Q: What does r²SCAN give for Mn at the Li position in ferroelectric NbLiO3 (remark: this charge state isn't settled)?
A: The on-site magnetic moment of Mn in the -2 charge state, integrated over the PAW sphere is 4.40 Bohr magnetons.